Bi1 In1 Sr1 (space group P6_3/mmc, no. 194)
functional: PET-OMAD-S (machine-learned potential)
ΔE_f: -0.5 eV atom⁻¹